Calculated properties

At the PBEsol level, PtSn₄ intermetallic [Ccce] shows a shear modulus G of 33 GPa and an elastic modulus (E) of 86 GPa. According to r²SCAN, Sr4GaSn3 [Pmm2] has a shear modulus G of 25 GPa and an elastic modulus (E) of 62 GPa. At the r2SCAN+rVV10 level, cubic silver molybdate shows a shear modulus G of 13 GPa and an elastic modulus (E) of 38 GPa. According to r²SCAN, BaBS₃ [P1] has a shear modulus G of 12 GPa and an elastic modulus (E) of 32 GPa. According to r²SCAN, barium platinate (BaPtO₃) [P6₃mc] has a shear modulus G of 28 GPa and an elastic modulus (E) of 74 GPa. According to r2SCAN+rVV10, BaAu₂GeSe₄ [C222₁] has a shear modulus G of 14 GPa and an elastic modulus (E) of 36 GPa. According to r²SCAN, LaCrTeO6 [P-31c] has a shear modulus G of 59 GPa and an elastic modulus (E) of 157 GPa. According to r²SCAN, Th₄CN₃ [I4/mmm] has a shear modulus G of 91 GPa and an elastic modulus (E) of 233 GPa. According to r2SCAN+rVV10, Pd₂AsSe [P-6m2] has a shear modulus G of 23 GPa and an elastic modulus (E) of 65 GPa. According to r2SCAN+rVV10, Ca5Bi2Sb2 [Cmce] has a shear modulus G of 19 GPa and an elastic modulus (E) of 50 GPa. According to r²SCAN, lithium vanadium oxide (LiV₃O₆) [R3] has a shear modulus G of 65 GPa and an elastic modulus (E) of 172 GPa. According to r²SCAN, titanium vanadium sulfide (Ti₃VS₆) [R-3] has a shear modulus G of 56 GPa and an elastic modulus (E) of 133 GPa. According to r2SCAN+rVV10, lanthanum aluminum sulfide (La₃AlS₆) [Cmc2₁] has a shear modulus G of 25 GPa and an elastic modulus (E) of 66 GPa. At the r²SCAN level, SmMn2 [Cmcm] shows a shear modulus G of 36 GPa and an elastic modulus (E) of 88 GPa. According to r²SCAN, elpasolite Cs₂NaTmCl₆ has a shear modulus G of 13 GPa and an elastic modulus (E) of 33 GPa. At the r²SCAN level, copper germanide (Cu₇Ge) [Fm-3m] shows a shear modulus G of 49 GPa and an elastic modulus (E) of 133 GPa.